{"formula": "BaSc2S4", "sg": "Pnma", "xc": "r2SCAN", "volume [Å³ per atom]": 23}